Crystal; System; Theory; Remark; Result
S impurity at the bcc W Σ5 (210)[001] symmetric tilt GB; solute in place of W, solute density per area 1.11 nm⁻²; PBEsol + Landauer transport; "the same calculation in r2SCAN missed its lab check on pure metals' clean boundaries; may not be converged"; "solute-induced increase in specific grain boundary resistance -0.030 fΩ m²; area-specific resistance 1.30 fΩ m²; R̄ 54.9 %; Landauer G/A 0.4216 ×10¹⁵ S/m²"
F at the asymmetric 52.2° grain boundary (3 -4 0)/(2 -11 10) (Σ75) in fcc Ir; lowest arrangement found, 3.61 solute atoms per nm²; PBEsol + spin-orbit coupling + Landauer transport; "the same calculation in r2SCAN missed its lab check on pure metals' clean boundaries; the solute changed the boundary's structure"; "solute-induced increase in specific grain boundary resistance 0.124 fΩ m²; area-specific resistance 0.736 fΩ m²; average electron reflection coefficient, incident from the (3 -4 0) grain 59.0 %; average electron reflection coefficient, incident from the (2 -11 10) grain 58.5 %; Landauer G/A 0.7982 ×10¹⁵ S/m²"
Ni at the (11-23)[1-100] symmetric tilt grain boundary in hcp Ru; solute in place of Ru, solute density per area 3.63 nm⁻²; PBEsol + Landauer transport; "the same calculation in r2SCAN missed its lab check on pure metals' clean boundaries; the solute changed the boundary's structure; may not be converged"; "solute-induced increase in specific grain boundary resistance -0.026 fΩ m²; area-specific resistance 0.621 fΩ m²; R̄ 51.8 %; Landauer G/A 0.8341 ×10¹⁵ S/m²"
Mg at the Σ = 9 (221)[1-10] symmetric tilt grain boundary in fcc Rh; solute in place of Rh, solute density per area 4.62 nm⁻²; LAK + Landauer transport; "the same calculation in r2SCAN missed its lab check on pure metals' clean boundaries; may not be converged"; "solute-induced increase in specific grain boundary resistance 0.262 fΩ m²; area-specific resistance 0.659 fΩ m²; R̄ 60.0 %; Landauer G/A 0.9107 ×10¹⁵ S/m²"